DFT results

## clean Si(100)-p(2×2) with buckled dimers vs. amorphous SiO2 with 4.1 OH/nm², initial uptake of SiH3Cl with no inhibitor, under 10 Pa of precursor
transition-state theory on r²SCAN+rVV10 (no better than guessing on published processes) results
remark: this method missed its lab check on sticking probabilities; first steps on ideal surfaces, not a film's selectivity; one patch of a glass that a learned potential made; the slab has a lower form; this approach missed its lab check on selectivity
log10[r_uptake(bare Si)/r_uptake(SiO2)] at 400 °C: 5.9
log10[r_uptake(bare Si)/r_uptake(SiO2)] at 500 °C: 5.2
log10[r_uptake(bare Si)/r_uptake(SiO2)] at 600 °C: 4.2